Calculated properties

Sn-substituted GaN (P63mc, Ga-site dopant fraction 2.78%, dopant concentration 1.2×10²¹ cm⁻³), periodically repeated neutral dopants, lattice constants fixed at the undoped r2SCAN values, no SOC by r2SCAN (remark: not checked against measurements) -> Fermi level above the conduction band edge (undoped host with as many electrons in rigid bands) 1.338 eV, density of states at the Fermi level (undoped host with as many electrons in rigid bands) 2e+21 per eV per cm³
Zr-doped wurtzite AlN with Zr on 6.25% of cation sites and charge-compensating vacancies on 2.08% of cation sites, zero stress, single Al44Zr3N48 SQS, lowest-energy unconstrained switching path found, 48 f.u. reversed by LDA (remark: not checked against measurements) -> switching barrier 79.2 meV per formula unit
O vacancy with added N near the interface of monoclinic HfO2(001) on amorphous SiO2, 0.2 Å from interface 1 in m-HfO2 by HISS (remark: one site in one model; a metastable level in HSE06; the same calculation in HSE06 missed its lab check) -> transition level above valence band of monoclinic HfO2 (0/-1) 2.84 eV
one N atom replacing one O atom in amorphous In-Ga-Zn oxide (In:Ga:Zn atomic ratio 4:1:1), in place of an O atom that had three In nearest neighbors at 2.08, 2.12 and 2.13 Å by HSE06 (relaxed in HSE06) (remark: a learned potential made the glass; not checked against measurements, and a related check on crystals missed; one site in one model) -> transition level below conduction band (0/-1) -0.43 eV, transition level above valence band (0/-1) 2.66 eV
gaseous RuH(CO)2, name: dicarbonylhydridoruthenium by ωB97X-D3(BJ) -> Ru-H distance 1.560 Å, Ru-C distance (center to ligand) 1.933 Å, C-Ru-C angle 162 degrees, C-Ru-H angle 81 degrees
otherwise H-covered Si(110), reaction SiH4(g) → SiH3* + H* (dissociative adsorption) at two bonded surface atoms (bare Ge and bare Ge), 1.25 nm² cell by transition-state theory on HSE06-D3(BJ)//r2SCAN+rVV10 with a ωB97M-V cluster correction (remark: r2SCAN+rVV10 missed its lab check on barriers) -> log10 of the rate of crossing the barrier in s⁻¹ (from the gas at 1 Torr, per free site, 400 °C) -1.2, log10 of the rate of crossing the barrier in s⁻¹ (from the gas at 1 Torr, per free site, 600 °C) -0.3, log10 of the rate of crossing the barrier in s⁻¹ (from the gas at 1 Torr, per free site, 800 °C) 0.4, log10 of the rate of crossing the barrier in s⁻¹ (from the gas at 1 Torr, per free site, 1000 °C) 0.9, log10 of the rate constant of crossing the barrier in s⁻¹ (from the adsorbed state, 400 °C) 5.4, log10 of the rate constant of crossing the barrier in s⁻¹ (from the adsorbed state, 600 °C) 6.8
gaseous FeI2(CO)2, name: dicarbonyldiiodoiron by ωB97M-V//ωB97X-D3(BJ) (remark: a ground state's spin is unsure; spin-contaminated) -> change in the cation's energy on relaxing from the neutral's geometry (the cation is rearranged) -0.30 eV
second TS of F⁻-induced Si–O bond scission in aqueous SiF3-OSiF3 (a molecular model of SiO2), 3 further explicit waters, etchant at 1 mol/L, associative path; at this point: Si-O forms by ωB97M-V/SMD//B3LYP-D4 -> Si-O Wiberg bond order (bond to the leaving group) 0.60, intrinsic atomic orbital charge on the central Si 2.06 e, intrinsic atomic orbital charge on the leaving O -1.02 e, Si-O Wiberg bond order (forming bond) 0.04
SiH2I2 adsorbed on bare NiAl(110), coverage 1.08 per nm², intact by r2SCAN+rVV10 (remark: partly dissociated, with a bond stretched by over 18%) -> deformation energy of the surface 0.59 eV, deformation energy of the adsorbate 3.66 eV, interaction energy of the deformed adsorbate and surface -6.41 eV, nonlocal dispersion term of the adsorption energy -0.61 eV, zero-point energy change on adsorption -0.02 eV, highest harmonic wavenumber of the adsorbate 2144 cm-1
bare Ru(0001) surface, reaction Ru(dmbd)(CO)3 → Ru(dmbd)(CO)3* (between the inhibitors; Ru(dmbd)(CO)3 = tricarbonyl(2,3-dimethylbutadiene)ruthenium) at a full inhibitor layer of butanal (bound by butanal → C4H7O* + ½ H2; 3.8 per nm²), less one molecule per cell,, 1.57 nm² supercell by rev-vdW-DF2//r2SCAN+rVV10 (remark: not checked against measurements; the inhibitors move aside, over an unknown barrier) -> reaction energy (from the separated reactants to the adsorbed products) -2.50 eV
yttrium–silicon co-doped tetragonal HfO2 (P42/nmc), on 6.25% and 3.12% of cation sites respectively, with 1.56% of O sites vacant as compensation, relaxed lattice parameters and positions (zero stress), one Hf29Y2SiO63 SQS, no configurational averaging by r2SCAN (remark: not checked against measurements; the tetragonal cell is distorted, and is tetragonal only on average; the atoms moved further after the cell was relaxed, which leaves some stress) -> calculated band gap (counting any defect levels) 4.87 eV
corundum-type Ga2O3, Al-for-Ga substitution, Δμi = 0 for all elements, relative to the elemental phases by rev-vdW-DF2 with HSE06 band edges (remark: not checked against measurements) -> formation energy with Fermi level in mid gap -3.05 eV, most stable charge with Fermi level in mid gap 0.00 e
corundum (Al2O3), C-for-O substitution paired with a C-for-O substitution, charge +2, atom: C with 1 C at 1.25 Å and 3 Al at 2.01 to 2.13 Å, part of the defect by PBEsol ΔSCF on r2SCAN geometries (remark: such values missed their lab check; less sure, as charge may have moved towards the hole) -> core-level C 1s binding-energy shift (relative to C on Al's site at charge +1) -6.44 eV
sublimation Al2(C3H7S)6(s) → Al2(C3H7S)6(g) (C3H7S has SMILES CC(C)[S-]), molecular crystal, space group P-1, 1 formula unit per primitive cell, an ordered model of a disordered crystal by r2SCAN-D4//rev-vdW-DF2 (remark: the same calculation in rev-vdW-DF2 missed its lab check on differences between like compounds) -> static sublimation energy (no vibrations) 146.9 kJ/mol, sublimation enthalpy at 298 K (estimated as the static energy minus 2RT) 141.9 kJ/mol, D4 dispersion part of the static sublimation energy 95.6 kJ/mol
ZB Al0.75Sc0.25N:Be (Be on 6.25% of cation sites, compensating V_N on 2.08% of N sites), relaxed lattice parameters and positions (zero stress), one Al33Sc12Be3N47 SQS, no configurational averaging by r2SCAN (remark: not checked against measurements) -> lattice constant a 4.471 Å
lanthanum-doped wurtzite AlN (8.33% of cation sites), film orientation (0001), -3% biaxial strain, single quasi-random Al44La4N48 supercell, mono-domain by r2SCAN (remark: not checked against measurements) -> elastic constant C11 378 GPa, elastic constant C12 174 GPa, elastic constant C13 116 GPa, elastic constant C33 396 GPa, elastic constant C44 87 GPa
ZB GaAs, Ge-for-Ga substitution by r2SCAN with HSE06 band edges (remark: this method missed its lab check) -> highest stable charge 1 e, lowest stable charge 0.00 e
cubic Cu (space group Fm-3m), foreign Mo atom on the (100) crystal face, Mo atom adsorbed at the step, Mo–Mo spacing 7.6 Å along it, steps running along [011] between 11.4 Å terraces on non-reconstructed vicinal (9 -1 1) by PBEsol (remark: converged only to about 0.04 eV) -> change in the work function from the clean surface's -0.28 eV
ZnI2* dissociation to ZnI* + I* at the (110) surface of molybdenum by optB88-vdW//rev-vdW-DF2 (remark: this method puts whole depositions too far uphill; a bond is so stretched that an adsorbate may be little more than its pieces) -> reaction energy (each species adsorbed separately) -0.41 eV
alpha-quartz SiO2 (space group P3221), Ga on Si's site next to N on O's site, charge -1, spin 1/2, about C1 symmetry, nucleus: N with 1 Si at 1.69 Å and 1 Ga at 1.87 Å, part of the defect and with the most spin by HSE06 -> isotropic ¹⁴N hyperfine coupling a 22.9 MHz, axial ¹⁴N hyperfine coupling b (A∥ = a + 2b) 40.0 MHz, quadrupole coupling eQVzz/h of ¹⁴N 5.65 MHz, field-gradient asymmetry η 0.44, net spin on the atom (in its Voronoi cell) 0.905 electrons, net s spin on the atom (in its PAW sphere) 0.019 electrons
otherwise Cl-covered Si(001)-2×1, reaction SbCl3(g) → SbCl2* + Cl* (dissociative adsorption) at the two atoms of one dimer (bare Si and bare Si), 2.36 nm² cell by r2SCAN+rVV10 -> length of the new Sb-Si bond in the product 2.64 Å, length of the new Cl-Si bond in the product 2.06 Å
Y,Ge-codoped polar orthorhombic (Pca2_1) Hf0.5Zr0.5O2 with Y on 6.25% and Ge on 3.12% of the cation sites and compensating vacancies on 1.56% of the O sites, σ = 0, Zr15Hf14Y2GeO63 SQS (one configuration), monodomain, direction 1 = longest axis, direction 3 = +P defined from the fluorite structure by r2SCAN (remark: not checked against measurements; functionals disagree widely) -> piezoelectric constant e33 -0.91 C/m²
gas-phase reaction MoO2(Me-amd)2 + NH3 → MoO2(NH2)(Me-amd) + HMe-amd, Me-amd: N,N'-dimethylacetamidinato by CCSD(T)//PBE0-D3(BJ) (remark: not checked against measurements) -> reaction enthalpy at 298 K 56.7 kJ/mol
substitutional hydrogen on an oxygen site (H_O) in amorphous In2O3, site-averaged by DD-PBE0 + transition-state theory with r2SCAN prefactors (remark: a learned potential made the glass; not checked against measurements; in r2SCAN it would probably ionise first at most sites) -> log10 of the lowest-barrier hop's rate per second (charge +1, H moves among the metals, at 100 °C) -10.6, log10 of the lowest-barrier hop's rate per second (charge +1, H moves among the metals, at 250 °C) -3.7, log10 of the lowest-barrier hop's rate per second (charge +1, H moves among the metals, at 400 °C) 0.1